DFT (r2SCAN) gives Y2CuGa5 [I4mm] a Drude plasma frequency of 3.71 eV, an rms band velocity at the Fermi level of 6.64 ×10⁵ m/s, a product of resistivity and mean free path of 26.0 ×10⁻¹⁶ Ω m², a minimum plasma energy ħω_p of 3.51 eV, a max. plasma freq. of 3.81 eV and a product of bulk resistivity and mean free path (ρ_0λ) along the optimal axis of 24.9 ×10⁻¹⁶ Ω m².

r2SCAN+rVV10 gives CuIn5Se8 [P-42m] a bulk modulus divided by modulus of rigidity of 2.02, a longitudinal elastic wave velocity (v_l) of 3.34 km/s, a shear-wave speed c_s of 1.83 km/s, a v_m of 2.04 km/s, a T_Debye of 201 K and a κ_ph,min of 0.43 W/(m K).

DFT (r2SCAN) predicts that BaPd2InGa [P4/nmm, No. 129] has an unscreened Drude plasma frequency ħω_p of 4.79 eV, a lowest unscreened intraband plasma energy over electric-field directions of 3.76 eV, a ħω of the lowest plasmon of 10.80 eV, a −ε_1/ε_2 at 633 nm of 0.96, a percentage of solar radiation absorbed by an opaque slab of 33 % and a visible light transmittance of a 10 nm film of 39 %.

DFT (r2SCAN) predicts that TiPd8In2 [C2/m] has a 450 nm reflectance of 61 %, a 550 nm reflectance of 67 %, a 633 nm reflectance of 68 % and a 650 nm reflectance of 68 %.